First-principles data

* orthorhombic Mn5FeCo6 in Cmmm: DFT (r2SCAN) ΔV/V0 on N insertion 12.1 %, average binding energy per N atom in the voids 0.42 eV, inserted N per f.u. 2, decomposition energy after filling with nitrogen (negative if stable) 129 meV/atom, magnitude of ΔV per incorporated N atom 8.33 Å3